Calculated properties

compound & space group & system & functional & remark & result \\
\hline
orthorhombic ordered Hg₀.₂₅Zn₀.₇₅Te & Amm2 & -1% strain applied along the [010] axis & LDA & - & average volume per atom 29 Å³/atom \\
rhombohedral AgSbTi₂O₆ & R3 & (0001)-plane biaxial strain: -2.25%, cell clamped out of plane & LDA+U & doubtful: it relaxed to a cell whose proportions differ from the given one's by over 8% & electron effective mass 1.13 mₑ \\
rhombohedral InGaAl₂P₄ & R3m & (0001)-plane biaxial strain: -3%, cell clamped out of plane & GGA-PBE & - & energy difference ΔE with respect to the unstrained lattice 24.69 meV atom⁻¹; average in-plane stress (tensile positive) -6.276 GPa \\
tetragonal PbTiO₂S & P4/mmm & - & PW91 & doubtful: it includes the strain energy of another functional's geometry & ΔEf -1.7 eV atom⁻¹ \\